At the r²SCAN+rVV10 level, SnCl4 adsorbed on TiN(111), with a full layer of NH in the places of the next N (coverage 1.08 per nm², intact) (remark: an idealized termination; at best metastable, as a reacted form is lower in r2SCAN+rVV10) shows a shortest hydrogen bond (N-H···Cl, from the surface's H to the acceptor) of 2.09 Å and a largest change in Sn-Cl bond length on adsorption of 0.386 Å.
According to r²SCAN+rVV10, H2S adsorbed on AlN(0001), with NH2 on three in four of the top Al atoms and NH3 on the rest (coverage 1.00 per nm², intact) (remark: the slab has an unscreened polarization field) has a shortest hydrogen bond (S-H···N, from the adsorbate's H to the acceptor) of 2.15 Å and a largest change in S-H bond length on adsorption of 0.020 Å.
According to r²SCAN+rVV10, HF/Si(100)-(2×1) with OH and H on opposite ends of each dimer and every OH on the same side of the row (undissociated, 0.85 molecules/nm²) has a shortest hydrogen bond (F-H···O, from the adsorbate's H to the acceptor) of 1.53 Å and a largest change in F-H bond length on adsorption of 0.047 Å.
At the r²SCAN+rVV10 level, SiH2(NHtBu)2 adsorbed on α-cristobalite SiO2(101) with 4.9 single silanols per nm² (coverage 0.61 per nm², intact) shows a shortest hydrogen bond (O-H···N, from the surface's H to the acceptor) of 1.72 Å, a largest change in Si-N bond length on adsorption of 0.038 Å, a largest change in C-N bond length on adsorption of 0.026 Å and a largest change in Si-H bond length on adsorption of -0.018 Å.
At the r²SCAN+rVV10 level, Ni(PF$_3$)$_4$/hydroxylated α-Al$_2$O$_3$(0001), bridging OH density 15.3 nm⁻² (undissociated, 0.73 molecules/nm²) shows a shortest hydrogen bond (O-H···F, from the surface's H to the acceptor) of 2.14 Å and a largest change in P-F bond length on adsorption of 0.010 Å.
According to r²SCAN+rVV10, BuOH adsorbed on amorphous Si2N2O with 1.7 NH2, 3.4 OH and 3.4 NH per nm² (coverage 0.85 per nm², intact) (remark: one small patch, and a learned potential made the glass; the surface is metastable, as it has a lower form) has a shortest hydrogen bond (O-H···O, from the surface's H to the acceptor) of 1.72 Å, a largest change in O-H bond length on adsorption of 0.028 Å and a largest change in C-O bond length on adsorption of 0.017 Å.
According to r²SCAN+rVV10, SiH2(NEt2)2 adsorbed on amorphous Si3N4 with 4.3 NH2 and 4.3 NH per nm² (undissociated, 0.43 molecules/nm²) (remark: one small patch, and a learned potential made the glass; the surface is metastable, as it has a lower form) has a shortest hydrogen bond (N-H···N, from the surface's H to the acceptor) of 2.16 Å and a largest change in Si-N bond length on adsorption of 0.018 Å.
According to r²SCAN+rVV10, H2O adsorbed on GaAs(100)-(2×2), ending in As-S pairs (undissociated, 0.78 molecules/nm²) has a shortest hydrogen bond (O-H···S, from the adsorbate's H to the acceptor) of 2.46 Å and a largest change in O-H bond length on adsorption of 0.008 Å.
According to r²SCAN+rVV10, HCl/F-covered GaN(0001), 3 F per 4 top Ga (undissociated, 0.95 molecules/nm²) (remark: the slab has an unscreened polarization field; at best metastable, as a reacted form is lower in r2SCAN+rVV10) has a shortest hydrogen bond (Cl-H···F, from the adsorbate's H to the acceptor) of 1.95 Å and a largest change in Cl-H bond length on adsorption of 0.008 Å.
At the r²SCAN+rVV10 level, PCl$_3$ on hydroxylated anatase TiO$_2$(001) with 4.7 terminal OH per nm² (undissociated, 0.78 molecules/nm²) (remark: the real surface's reconstruction is left out) shows a shortest hydrogen bond (O-H···Cl, from the surface's H to the acceptor) of 2.44 Å and a largest change in P-Cl bond length on adsorption of 0.034 Å.
According to r²SCAN+rVV10, Si(OEt)4 adsorbed on hydroxylated wurtzite ZnO(10-10), with 3.0 terminal OH, 3.0 bridging OH and 3.0 H2O per nm² (undissociated, 0.75 molecules/nm²) has a shortest hydrogen bond (O-H···O, from the surface's H to the acceptor) of 1.88 Å.
At the r²SCAN+rVV10 level, Si(OEt)4 adsorbed on 4H-SiC(0001), with one OH on each top Si atom (undissociated, 0.56 molecules/nm²) (remark: an idealized termination) shows a shortest hydrogen bond (O-H···O, from the surface's H to the acceptor) of 1.91 Å and a largest change in C-O bond length on adsorption of 0.012 Å.
According to r²SCAN+rVV10, N2H4 adsorbed on hydroxylated rutile SnO2(110), with 4.7 terminal OH and 4.7 bridging OH per nm² (coverage 0.78 per nm², intact) has a shortest hydrogen bond (O-H···N, from the surface's H to the acceptor) of 1.66 Å, a largest change in N-N bond length on adsorption of 0.008 Å and a largest change in N-H bond length on adsorption of 0.006 Å.